HSE predicts that a neutral Pd antisite on the Mg site (Pd$_{Mg}$) in Ga$_{8}$Mg$_{2}$Pd (P4/mmm, #123) (33 atoms per supercell) has a density of states within about 0.4 eV of the Fermi level of 0.307 states/eV per atom. GGA-PBEsol gives the (010) face of AgMo$_{6}$ (Fmmm, #69) (8.8 Å slab) a density of states within about 0.2 eV of the Fermi level of 0.891 states/eV per atom.